First-principles data

titanium disilicide (TiSi2) (space group Cmcm, no. 63), freestanding 2.93-nm-thick (010)-oriented thin film, 21-atomic-layer slab, Si-terminated on both sides, unrelaxed spacing of 1.99 Å to the subsurface Ti layer by PBEsol on rescaled r2SCAN geometries => density of states at the Fermi level 0.364 states/(eV atom)
dinickel silicide (Ni2Si) (space group Pnma, no. 62), migration of the indium interstitial, b is the shortest and c the longest lattice vector by r²SCAN => QTAIM charge of In in the ground-state configuration 0.57 e, magnetic moment of In in the lowest-energy state 0 Bohr magnetons, ground-state relaxation volume 27.3 Å³, d_min(In-Ni) in the lowest-energy configuration 2.44 angstrom, d_min(In-Si) in the lowest-energy configuration 2.74 angstrom